First-principles data

crystal, symmetry, theory, remark, energy of formation [eV/atom]
Ni3Al4, "C2/m, no. 12", DFT (LDA), doubtful: it includes the strain energy of another functional's geometry, -0.45
FePtNi2, "F-43m, no. 216", DFT-PBE, doubtful: it includes the strain energy of another functional's geometry, 0.24
Ti2CrB2, "P4/mbm, no. 127", DFT-PBE, -, -0.66
ordered Nb0.25Ta0.75Si, "Pmm2, no. 25", DFT-PBEsol, -, -0.37
RbTlV2O6, "Pm, no. 6", PBE+U, -, -2.15
TaMoN2, P3m1, DFT-PBEsol, -, -0.86
TaAl3, "I4/mmm, no. 139", DFT-PBEsol, -, -0.24
ordered CsGeCl1.5Br1.5, "P-4m2, no. 115", PBEsol+D3, doubtful: it includes the strain energy of another functional's geometry, -1.64